[HSE06] oxygen vacancy near the a-HfO2/a-SiO2 interface, 0.8 Å into the amorphous SiO2 from interface 1 (remark: one site in one model; a metastable level; this method missed its lab check): (+1/0) charge transition level above the VBM of amorphous HfO2 = 1.45 eV